* tetrataenite (FeNi): DFT-PBEsol (remark: doubtful: the cell and its end members may not have kept one structure) alloy formation energy referenced to the Fm-3m phases of iron and nickel -107.5 meV per atom